{"formula": "Ge2Bi2STe4", "sg": "R3m", "case": "neutral Ge vacancy (next to 3 Te), 36-atom cell, from the pure elements", "xc": "DFT-HSE06", "remark": "doubtful: it includes the strain energy of another functional's geometry", "formation enthalpy [eV]": 0.79}
{"formula": "intermetallic Sc4PdGa3", "sg": "No. 123", "xc": "PET-OMat-S (machine-learned potential)", "lowest ω_opt(Γ) (< 0 if imaginary) [cm-1]": 73.56}
{"formula": "TaW2Mo", "sg": "P4mm", "xc": "DFT-PBEsol", "E_f [eV atom⁻¹]": -0.11}
{"formula": "Ga3Al5P5As3", "sg": "Cm", "case": "Si substituting for Al (site 2 of 5), 10% Si", "xc": "DFT-r2SCAN", "remark": "doubtful", "net spin magnetic moment per cell [Bohr magnetons]": 0.294, "largest local magnetic moment (spin contribution) [Bohr magnetons]": 0.038}
{"formula": "strontium magnesium iridium antimonide (Sr2MgIr3Sb4)", "sg": "No. 115", "case": "neutral point defect Sb_Ir (4-fold site), 30-atom cell, from the pure elements", "xc": "MACE-MPA-0 (machine-learned potential)", "formation enthalpy [eV]": 0.38}
{"formula": "palladium boride (Pd2B)", "sg": "No. 58", "case": "(001)-oriented surface, 7.8 Å film", "xc": "DFT-PBEsol", "D(E) averaged from about 0.2 eV below to about 0.2 eV above E_F [states/eV per atom]": 0.419}
{"formula": "In3Si3PTe8", "sg": "P1", "case": "middle pair", "xc": "PBEsol+D3(BJ)", "remark": "doubtful", "net spin magnetic moment per cell [Bohr magnetons]": 0.444, "largest local magnetic moment (spin contribution) [Bohr magnetons]": 0.025}
{"formula": "rhodium silver telluride (RhAgTe4)", "sg": "No. 10", "case": "(100)-oriented surface, 20.5 Å film", "xc": "DFT-PBEsol", "E_vac − E_F [eV]": 5.00}
{"formula": "rubidium palladium hydride (Rb2PdH6)", "sg": "No. 225", "case": "point defect Ba_Rb, 1 in 8", "xc": "DFT-HSE06", "calculated max. energy gap near E_F [eV]": 4.093, "calculated energy of the lowest unoccupied state relative to the highest occupied state [eV]": 0.000}
{"formula": "intermetallic SrIr2GaSn", "sg": "No. 129", "xc": "r2SCAN+SOC", "D(E) averaged from about 0.4 eV below to about 0.4 eV above E_F [states/eV per atom]": 0.433}
{"formula": "scandium tungsten hafnium nitride (Sc3WHf3N8)", "sg": "No. 166", "xc": "DFT-r2SCAN", "D(E) averaged from about 0.4 eV below to about 0.4 eV above E_F [states/eV per atom]": 0.288}
{"formula": "Si4C", "sg": "No. 141", "case": "point defect Ge_Si (next to 2 C), 1 in 40", "xc": "r2SCAN+SOC", "D(E) averaged from about 0.4 eV below to about 0.4 eV above E_F [states/eV per atom]": 0.081}
{"formula": "Ge7S3SeTe3", "sg": "No. 1", "case": "point defect C_Ge (site 3 of 7), 1 in 14", "xc": "DFT-PBEsol", "lattice constant a [Å]": 3.912, "b lattice parameter [Å]": 4.157, "per-atom volume change ΔV/V_0 [%]": -2.540}
{"formula": "scandium hafnium bismuth arsenide (Sc4Hf4Bi3As)", "sg": "No. 107", "xc": "PET-OMAD-S (machine-learned potential)", "bulk elastic modulus [GPa]": 86}
{"formula": "rubidium beryllium iodide (RbBeI3)", "sg": "No. 12", "case": "point defect Se_I (3-fold site), 1 in 18", "xc": "HISS", "calculated max. energy gap near E_F [eV]": 2.967, "calculated energy of the lowest unoccupied state relative to the highest occupied state [eV]": 2.176, "net spin magnetic moment per cell [Bohr magnetons]": 1, "largest local magnetic moment (spin contribution) [Bohr magnetons]": 0.452}
{"formula": "ordered Na0.5Li1.5CO3", "sg": "No. 164", "xc": "DFT-r2SCAN", "remark": "doubtful", "hole eff. mass (directional harmonic avg.) [m_e]": 1.721}
{"formula": "Ir7NiSn4", "sg": "C2/m", "xc": "SevenNet-l3i5 (machine-learned potential)", "E_f [eV atom⁻¹]": -0.03}
{"formula": "intermetallic BaNiGa2", "sg": "No. 63", "case": "(001)-oriented surface, 3.5 Å film", "xc": "DFT-r2SCAN", "E_surf [J m⁻²]": 1.01}
{"formula": "ordered GaTe0.375Se0.5S0.125", "sg": "No. 1", "case": "point defect Bi_Te (site 1 of 3), 1 in 6", "xc": "rVV10", "remark": "doubtful", "substitutional energy [eV]": 1.21}
{"formula": "silver antimonide (AgSb3)", "sg": "No. 166", "case": "(11-20)-oriented surface, 12.6 Å film", "xc": "rMS-RPBEl", "remark": "doubtful: the cell's symmetry or starting geometry may have kept it from a lower structure", "D(E) averaged from about 0.2 eV below to about 0.2 eV above E_F [states/eV per atom]": 0.576}
{"formula": "beryllium copper iodide (BeCu2I4)", "sg": "No. 121", "case": "(101)-oriented surface, 21.0 Å film", "xc": "DFT-HSE06", "ionization potential [eV]": 6.22}
{"formula": "Ni5GeAs2", "sg": "No. 71", "case": "(001)-oriented surface, 5.6 Å film", "xc": "HISS", "remark": "doubtful: it includes the strain energy of another functional's geometry", "E_surf [J m⁻²]": 1.44}
{"formula": "Fe7CoB4", "sg": "Amm2", "case": "Mn substituting for Fe (site 2 of 5), 1 in 21", "xc": "DFT-HSE06", "substitutional energy [eV]": 0.37}
{"formula": "BaCoSi", "sg": "P4/nmm", "case": "(100) surface, 7.8 Å film", "xc": "GAM", "total magnetic moment per atom [μB/atom]": 0.11}